Calculated properties

- NbPdZn2(110) slab in P4/mmm, 4.1 Å thick film: PBEsol+DMFT maximum PM-phase persistent d-shell moment 0.366 μ_B, largest instantaneous d-shell magnetic moment 1.865 μ_B, QP mass enhancement 1.194
- Sc3Se(001) slab in Cmcm, 4.2 Å thick film: PBEsol work function 3.21 eV
- LiTi3O6 in R3: r2SCAN+rVV10 density of electronic states g(E) within roughly 0.4 eV on either side of the Fermi level 0.362 states/eV per atom, DOS spin polarization near E_F 45.86 %, max. atomic spin moment m_s 0.335 μ_B
- Hf2ZrTaS8 in C2/m: rVV10 ΔE_f -1.54 eV atom⁻¹
- YCuSe2 in P2/m: LDA (remark: doubtful: it includes the strain energy of another functional's geometry) ΔE_f -1.24 eV atom⁻¹
- Hf5Ta2C7 in C2/m, N_C defect (site 4 of 4), substitution level 1/21: PET-MAD-S 1.6 (machine-learned potential) substitution energy -2.00 eV
- ZrPtSe2Te2 in P3m1, Sb substituting for Se (next to 3 Zr), 1 in 8: HSE06+D3(BJ) substitution energy 1.84 eV
- NbNiB2 in Pnma: SCAN+rVV10 (remark: doubtful: the average over energy may be far from the value at the Fermi level itself, and can even change the other way) density of electronic states g(E) within roughly 0.4 eV on either side of the Fermi level 0.361 states/eV per atom